First-principles data

clean MgO(100), surface Mg atom (bonded to 4 O, and to 2 F of the adsorbate; level with the adsorbate-free surface's top heavy atom) beside the adsorbed product of the step WF6 → WF5* + F*, at a coverage of 0.71/nm²
functional: r2SCAN ΔSCF on r2SCAN+rVV10 geometries
remark: its lab check passed, but had no case like this; its calibration, in a metal, may not carry over; the product may have lower forms
E_B(Mg 2p3/2) (adsorbate-free surface E_vac = 0, calibrated to one experimental line): 53.78 eV

hydroxylated m-HfO2(-111) surface with terminal OH, bridging OH and H2O coverages of 2.3, 2.3 and 2.3 nm⁻², Mg atom (in C5H5Mg; bonded to 5 C, and to 3 O of the surface) of the adsorbed product of the step O-H* + MgCp2 → O-Mg(C5H5)* + CpH, at a coverage of 0.76/nm²
functional: r2SCAN ΔSCF on r2SCAN+rVV10 geometries
remark: its lab check passed, but had no case like this; its calibration, in a metal, may not carry over; the product may have lower forms
E_B(Mg 2p3/2) (adsorbate-free surface E_vac = 0, calibrated to one experimental line): 54.96 eV